We ran DFT-LDA on a superlattice of alternating (100) layers of anatase TiO2 and SnO2 (2:2 cation layers per repeat, no external stress) (remark: not checked against measurements) and found that its energy relative to 0.5 anatase TiO2 + 0.5 rutile SnO2 is 213.1 meV per formula unit.